Simulation summary

| Crystal | Symmetry | Case | Functional | Result |
|---|---|---|---|---|
| Mn2FeNiAl4 | C2/m | - | DFT-r2SCAN | ρ<sub>calc</sub> 5.29 g/cm3; decomposition energy ΔE<sub>d</sub> (compound minus competing phases) 54 meV/atom; crystal binding energy relative to isolated atoms 4.12 eV atom⁻¹; density of states at the Fermi level 0.42 per eV per atom |
| Be<sub>3</sub>ZnSe<sub>4</sub> | Pmn2<sub>1</sub>, orthorhombic | - | r2SCAN+rVV10 | modulus of elasticity in shear 48 GPa; elastic modulus 118 GPa |
| Zr<sub>5</sub>Hf<sub>3</sub>ScLi<sub>18</sub>N<sub>17</sub> | P1, triclinic | - | DFT-r2SCAN | atomic volume 10.3 A^3/atom |
| Sn<sub>2</sub>HfMg<sub>2</sub>Se<sub>8</sub> | P2<sub>1</sub>, monoclinic | copper at an interstitial site | r2SCAN+rVV10 | relaxation volume of one Cu interstitial 7.4 Å^3; change in total magnetic moment of the cell on adding one Cu atom 0.00 μB |
| magnesite (MgCO<sub>3</sub>) | - | - | DD-RSH-CAM | calculated E<sub>g</sub> (DD-RSH-CAM) 10.13 eV |
| CaNaHO | P4/nmm, tetragonal | - | derived from HSE06, and from the study of self-trapping (r2SCAN+rVV10, with the carrier's self-interaction removed), with any spin-orbit correction | calculated energy gap, corrected for any spin-orbit coupling, minus the depth of the self-trapped hole (STH) state measured from the VBM 1.47 eV |
| WV<sub>3</sub>O<sub>8</sub> | Cmmm, orthorhombic | - | DFT-r2SCAN | formation energy per atom -2.58 eV atom⁻¹ |
| vaterite-type YBO3 | C2/c | - | an estimate of Ce³⁺'s light (r2SCAN+U ΔSCF and a learned potential's force constants) | estimated Stokes shift of the Ce³⁺ emission 0.20 eV; estimated PL linewidth of each Ce(III) doublet component at T = 300 K 193 meV |
| NiTeSe | P3m1, trigonal | - | r2SCAN+rVV10 | magnetization M 0.00 μB/atom |
| TaZnBa<sub>2</sub>O<sub>6</sub> | Fm-3m, cubic | (111) surface | DFT-r2SCAN | work function 4.92 eV |
| Bi<sub>2</sub>Ga<sub>6</sub>Rh<sub>4</sub>Ru<sub>4</sub>K | P4/mmm, tetragonal | - | DFT-r2SCAN | bulk elastic modulus 66 GPa |
| Cu2TaPtTe4 | Fmm2 | - | r2SCAN+rVV10 | ρ<sub>calc</sub> 8.05 g/cm3; crystal binding energy relative to isolated atoms 4.24 eV atom⁻¹; density of states at the Fermi level 0.676 per eV per atom |
| V<sub>6</sub>Hf<sub>2</sub>Co<sub>2</sub>TlNa<sub>5</sub>O<sub>24</sub> | C2, monoclinic | - | DFT-HSE06 | calculated band gap 3.62 eV |
| NaCs<sub>2</sub>Sb | P6<sub>3</sub>/mmc, hexagonal | - | HSE06+D3 | calculated band gap 1.22 eV |
| Bi<sub>2</sub>Gd<sub>4</sub>O<sub>9</sub> | I4/m, tetragonal | - | DFT-r2SCAN | bulk elastic modulus 84 GPa |
| ZnCu<sub>2</sub>Ir | P4/nmm, tetragonal | (104) surface, slab: large | BEEF-vdW, on RPBE's structures | BEEF-vdW oxygen adsorption energy E<sub>ads</sub> 0.42 eV; BEEF-vdW adsorption energy of CO -1.89 eV; BEEF-vdW adsorption energy difference E<sub>ads</sub>(O) − E<sub>ads</sub>(CO) 2.31 eV |